Simulation summary

Crystal; Symmetry; System; Theory; Remark; Computed minimum direct energy gap [eV]
PTeSbSe2; -; two-dimensional (2D) nanosheet; HSE06; doubtful: the step to a band edge, which was taken from another method's bands, may not hold here; 0.609
Ca2SeTe; R-3m, no. 166; -; HSE06@PBE; -; 3.384
Hf2ZrGeO8; Cm, no. 8; lattice parameters set to Hf2TiGeO8 values; PBEsol+U; -; 4.098
TiSi2-type RuAl2; -; -; r2SCAN0; -; 2.550
InGaS2; P-6m2; -; PBE+D3(BJ); -; 1.034
MgZnSe2; P3m1, no. 156; -; HSE06; -; 2.619
thortveitite-type cadmium pyroarsenate; -; +1.5% (001) biaxial strain; HSE06@PBE; -; 3.588
Pb2SSe; -; two-dimensional (2D) nanosheet; MS2; -; 1.473
zinc-blende SiGe; F-43m; -; PBE; -; 1.306
HZO (HfZrO4); P-3m1, no. 164; under +4.5% shear between [1-100] and [11-20]; PBE; -; 4.165
Mg2GeSiO6; R3, no. 146; -3.6% (0001) biaxial strain; PBEsol; -; 5.334
WMoSe2Te2; P3m1; -1.5% biaxial strain in the (0001) plane, other dimensions held; optB88-vdW; -; 1.134